{"compound": "LaZrSi (lanthanum zirconium silicide)", "space_group": "#129", "method": "HSE06 hybrid DFT", "electronic DOS in a window of about ±0.4 eV centered on the Fermi energy [states/eV per atom]": 0.866}
{"compound": "NaTePO₅", "space_group": "#2", "method": "HSE06 hybrid DFT", "absorption edge at α = 10 μm⁻¹ [eV]": 5.753, "reflectance R at λ = 589 nm [%]": 7.399, "RI at 589 nm": 1.747, "imaginary part of the refractive index at 589 nm": 0.000, "RI at 193 nm": 2.107, "imaginary part of the refractive index at 193 nm": 0.692}